Computed values

formula, symmetry, theory, magnetic moment per atom [μB/atom]
tetragonal TaNbIr₂, "P4/mmm, #123", r²SCAN, 0.00